GaIn₄As₅ in Imm2 | SG4 | formation energy from the elements: -0.2 eV atom⁻¹
Zn₃Ni₂Sr in P6/mmm | DFT-PBEsol | density of states within about 0.2 eV of the Fermi energy: 0.530 states/eV per atom | G_VRH: 43.17 GPa | Hill Young's modulus E_H: 111.9 GPa | C11: 132.0 GPa | C12: 49.17 GPa | C13: 78.78 GPa
polar orthorhombic zirconium oxide, (010) plane strained biaxially by +0.5% | DFT (r2SCAN) | d_max from O to its first coordination shell: 2.287 Å | relative change in the (010) interplanar spacing: -0.341 %
AlZn₂Cd₃ in Cmmm | DFT (r2SCAN) | density of states within about 0.2 eV of the Fermi energy: 0.273 states/eV per atom